CHCNH₂/Co(0001) adsorption system by rev-vdW-DF2 → ΔE_ZPE,ads 0.04 eV, net charge of the adsorbed species by Bader analysis -0.60 e, ΔΦ_ads at an area of 0.85 nm² per adsorbate -1.00 eV, wavenumber of the stiffest harmonic adsorbate mode 3557 1/cm
adsorbed Al(C₂H₅)₃ on the Al-terminated γ-TiAl(110) surface by rev-vdW-DF2 (remark: some starts fell apart, so it may be short-lived) → ΔE_ZPE,ads 0.01 eV, net charge of the adsorbed species by Bader analysis -0.81 e, ΔΦ_ads at an area of 1.37 nm² per adsorbate -0.32 eV, wavenumber of the stiffest harmonic adsorbate mode 3006 1/cm
SiH₂I₂* on the Si-terminated hexagonal MoSi₂(101̄1) surface by rev-vdW-DF2 → ΔE_ZPE,ads 0.01 eV, net charge of the adsorbed species by Bader analysis 0.04 e, ΔΦ_ads at an area of 1.07 nm² per adsorbate -0.39 eV, wavenumber of the stiffest harmonic adsorbate mode 2191 1/cm
HN(CH3)2 adsorbed on Si-terminated NbSi2(10-12) by rev-vdW-DF2 → ΔE_ZPE,ads 0.08 eV, net charge of the adsorbed species by Bader analysis 0.02 e, ΔΦ_ads at an area of 1.53 nm² per adsorbate -0.90 eV, wavenumber of the stiffest harmonic adsorbate mode 3299 1/cm